Calculated properties

At the r2SCAN level, Sr2CuFeO3S in P4/nmm shows a shortest Fe–O bond length of 1.90 Å, a shortest Cu–S bond length of 2.40 Å and a shortest Sr–O bond length of 2.46 Å.
According to r2SCAN+rVV10, SnSeS in P6_3mc has a shortest Sn–S bond length of 2.60 Å and a shortest Sn–Se bond length of 2.68 Å.
At the r2SCAN+rVV10 level, NpOAt in P4/nmm shows a shortest Np–O bond length of 2.34 Å and a shortest Np–At bond length of 3.49 Å.
At the r2SCAN+rVV10 level, Zr2AsTe2 in R-3m shows a shortest Zr–As bond length of 2.72 Å and a shortest Zr–Te bond length of 2.90 Å.
At the r2SCAN+rVV10 level, ZrTe2S6 in C2/m shows a shortest Zr–S bond length of 2.57 Å and a shortest Te–S bond length of 2.61 Å.
At the r2SCAN+rVV10 level, C8H8Cu3I3N6S in P-1 shows a shortest N–H bond length of 1.01 Å, a shortest C–H bond length of 1.08 Å, a shortest C–N bond length of 1.16 Å, a shortest C–S bond length of 1.67 Å, a shortest Cu–N bond length of 2.02 Å and a shortest Cu–I bond length of 2.56 Å.
According to r2SCAN+rVV10, pyrite-type MnTe2 in Pa-3 has a smallest tellurium–tellurium separation d_min of 2.78 Å and a shortest Mn–Te bond length of 2.88 Å.
According to r2SCAN, Co3InSnS2 in R-3m has a shortest Co–S bond length of 2.15 Å, a shortest Co–Sn bond length of 2.63 Å and a shortest Co–In bond length of 2.72 Å.
At the r2SCAN+rVV10 level, PaSbSe4 in C2/m shows a shortest Pa–Se bond length of 2.74 Å and a shortest Sb–Se bond length of 2.86 Å.
According to r2SCAN, Y4Al2O9 in P21/c has a shortest Al–O bond length of 1.74 Å and a shortest Y–O bond length of 2.20 Å.
According to r2SCAN+U, VO2 in Pbca has a shortest V–O bond length of 1.74 Å.
According to r2SCAN, Ba2LaCo2TaO8 in P4/mmm has a shortest Ta–O bond length of 1.96 Å, a shortest Co–O bond length of 2.02 Å, a shortest La–O bond length of 2.54 Å and a shortest Ba–O bond length of 2.86 Å.
According to r2SCAN, Sc5O7 in C2/m has a shortest Sc–O bond length of 2.06 Å.
According to r2SCAN+rVV10, BaMnSi in Cmcm has a shortest Mn–Si bond length of 2.51 Å and a shortest Ba–Si bond length of 3.35 Å.
At the r2SCAN level, Mn2N in Cmcm shows a shortest Mn–N bond length of 1.96 Å.
According to r2SCAN, Cu2HgSnSe2S2 in C2 has a shortest Cu–S bond length of 2.28 Å, a shortest Cu–Se bond length of 2.45 Å, a shortest Sn–S bond length of 2.46 Å and a shortest Hg–S bond length of 2.59 Å.